Calculated properties

With PET-OMAD-S (machine-learned potential), we obtain for the (110) surface of HfNF in F-43m (9.1 Å film) a surface energy σ of 1.13 J/m^2.
With PBEsol, we obtain for a (11-20)-oriented InAu2Bi surface in P-6m2, No. 187 (6.6 Å thick) a surface energy σ of 0.71 J/m^2.
With PET-OMAD-S (machine-learned potential), we obtain for the (11-20) surface of ZrTe in P-6m2 (3.8 Å film) a surface energy σ of 1.08 J/m^2.
Calculations on the (100) surface of LaCuAl3 in I4mm (10.6 Å film) with r2SCAN (remark: doubtful: it includes the strain energy of another functional's geometry) yield a surface energy σ of 1.36 J/m^2.
Calculations on the (001) surface of PdAg2 in Immm (13.0 Å film) with PET-MAD-S 1.6 (machine-learned potential) yield a surface energy σ of 1.18 J/m^2.
With PET-MAD-S 1.6 (machine-learned potential), we obtain for a (10-10)-oriented 2H-copper gallium oxide surface (5.1 Å thick) a surface energy σ of 0.82 J/m^2.
With PBE, we obtain for the (010) surface of Si2GeN4 in P21/m (6.0 Å film) a surface energy σ of 2.31 J/m^2.
Calculations on a (110)-oriented SrHf5 surface in P2/m, No. 10 (11.1 Å thick) with PBEsol yield a surface energy σ of 1.26 J/m^2.
With PBE, we obtain for a (11-20)-oriented wurtzite cadmium sulfide surface in P63mc, No. 186 (4.2 Å thick) a surface energy σ of 0.27 J/m^2.
Calculations on a (010)-oriented NbWSi4 surface in Cmmm, No. 65 (12.1 Å thick) with SevenNet-0 (machine-learned potential) yield a surface energy σ of 1.23 J/m^2.
With PBEsol, we obtain for a (010)-oriented MgZn2O3 surface in Imm2, No. 44 (14.5 Å thick) a surface energy σ of 1.07 J/m^2.
Calculations on a (11-20)-oriented AuAg surface in R-3m, No. 166 (5.8 Å thick) with PBE yield a surface energy σ of 0.88 J/m^2.